First-principles data

r2SCAN gives Ca3LaNi2 (C2/m) a magnetic moment of 0.00 μB per atom.
r2SCAN predicts that Ti3Bi (Cmcm) has a magnetic moment of 0.00 μB per atom.
r2SCAN predicts that BaSm2O4 (Pnma) (remark: 4f moments left out) has a magnetic moment of 0.00 μB per atom.
HSE06 predicts that Hf2AgN (Cmcm) has a magnetic moment of 0.00 μB per atom.
r2SCAN predicts that SrSn3S4 (R3m) has a magnetic moment of 0.00 μB per atom.
r2SCAN gives Pd2As (Cmc21) a magnetic moment of 0.00 μB per atom.
r2SCAN gives YMnB (P4/nmm) (remark: the magnetic order is undecided) a magnetic moment of 0.69 μB per atom.
r2SCAN predicts that NaTa3N5 (Cmcm) has a magnetic moment of 0.00 μB per atom.
r2SCAN gives Ca2HfO4 (Pbca) a magnetic moment of 0.00 μB per atom.
r2SCAN gives Ti2Ta2C3 (C2/m) a magnetic moment of 0.00 μB per atom.
r2SCAN+U gives GdVO3 (Pnma) a magnetic moment of 1.00 μB per atom.
r2SCAN predicts that Sc2RuIn (P4/mmm) has a magnetic moment of 0.00 μB per atom.
r2SCAN gives Ba2Mg(BO3)2 (R-3m) a magnetic moment of 0.00 μB per atom.
r2SCAN predicts that Ba2Rh12Sb7 (P-6) has a magnetic moment of 0.00 μB per atom.
r2SCAN predicts that Cs4Tl2O (R-3m) (remark: the magnetic order is undecided) has a magnetic moment of 0.10 μB per atom.
r2SCAN predicts that Ra2BaO3 (P-3m1) has a magnetic moment of 0.00 μB per atom.
PBEsol predicts that Ca2Co4Ge3P (P4mm) (remark: the magnetic order is undecided) has a magnetic moment of 0.04 μB per atom.
r2SCANh gives Ag2HgGeSe3S (Cm) a magnetic moment of 0.00 μB per atom.
r2SCAN predicts that YRuO3 (Pnma) has a magnetic moment of 0.00 μB per atom.
r2SCAN+rVV10 predicts that Sc3Te3Se (I4132) has a magnetic moment of 0.00 μB per atom.
r2SCAN predicts that TmCo2Ga3 (P6/mmm) (remark: 4f moments left out) has a magnetic moment of 0.00 μB per atom.
HSE06+D3 gives Al2BiP (I-42d) a magnetic moment of 0.00 μB per atom.
HSE06 gives Li3Zn3Ti6O16 (P21) a magnetic moment of 0.00 μB per atom.
r2SCAN+rVV10 gives RbAl(SeO4)2 (P-3m1) a magnetic moment of 0.00 μB per atom.
rev-vdW-DF2 gives Pt3Se4 (R-3m) a magnetic moment of 0.00 μB per atom.
r2SCAN+rVV10 gives GaCrSe3 (Pnma) a magnetic moment of 0.00 μB per atom.
r2SCAN gives SrAu2Al2 (P4/nmm) a magnetic moment of 0.00 μB per atom.
PBEsol gives V3AsN (Cmcm) a magnetic moment of 0.00 μB per atom.
HSE06 gives Mg5Se4S (Cmc21) a magnetic moment of 0.00 μB per atom.
r2SCAN+rVV10 gives Bi2SnTe4 (R-3m) a magnetic moment of 0.00 μB per atom.
r2SCAN+rVV10 predicts that pyrochlore scandium pyrogermanate has a magnetic moment of 0.00 μB per atom.
r2SCAN predicts that Ag2HgSnTe4 (I-42m) has a magnetic moment of 0.00 μB per atom.